Calculated properties

With DFT (r2SCAN), we obtain for Hf3RhN (space group Cmcm) a volumetric mass density of 13.35 g/cm³, a decomposition energy (negative if stable) of -2 meV/atom, a cohesion energy of 7.09 eV atom⁻¹ and a DOS at EF of 0.44 per eV per atom.

Calculations on 1T-titanium ditelluride (space group P3̄m1, trigonal) with r2SCAN, from the optical spectrum yield a Drude plasma energy ħω_p of 2.38 eV.

Calculations on BaSi₃ (space group P2₁/m, monoclinic) with r2SCAN+rVV10 yield a signed spin polarisation of the current (majority +, minority −) of 0.0 %, a root mean square Fermi velocity of 6.18 10⁵ m/s, a minimum plasma frequency over all directions of 1.66 eV, an electron mean free path–resistivity product λρ_0 of 32.7 10⁻¹⁶ Ω m², a ρλ along the best axis of 15.2 10⁻¹⁶ Ω m² and a resistivity scaling figure of merit ρ0 × λ (worst axis) of 79.6 10⁻¹⁶ Ω m².

With r2SCAN+rVV10, we obtain for K2TiO2F2 (space group P21/m) a shear modulus μ of 32.6 GPa and a Young modulus of 84.5 GPa.

With DFT (r2SCAN), we obtain for AgI₃ (space group P6̄m2, hexagonal) a volume of 48.5 A^3/atom.

Calculations on ThPbSe (space group P4/nmm, tetragonal) with DFT (r2SCAN) yield an α²F-weighted log-average phonon energy from r2SCAN of 10.8 meV and a r2SCAN product λ⟨ω²⟩ of EPC constant and mean square phonon frequency of 32 meV².

With DFT (r2SCAN), we obtain for LiBe3AlS5 (space group Pna21) an ε(0) of 7.2.

Calculations on CaPbBr4 (space group P21/c) with rev-vdW-DF2 yield a volume of 34.4 A^3/atom.